Simulation summary

1. Au3Cd (P63/mmc): r2SCAN meta-GGA formation energy -0.15 eV per atom
2. SnNaS (P3̄m1, No. 164): r2SCAN+rVV10 formation energy -0.78 eV per atom